First-principles data

At the HSE06 hybrid DFT level, the La–La complex (La_{Zr}–La_{Zr}) in baddeleyite (zirconium(IV) oxide) (charge -1, spin 1/2, about C1 symmetry, nucleus: Zr with 7 O at 2.05 to 2.27 Å, 2.18 Å from the atom with the most spin) (remark: this charge is never the stable one; the isotropic part lacks core polarization) shows an axial hyperfine parameter b of ⁹¹Zr (defined by A∥ = a + 2b) of 0.41 MHz.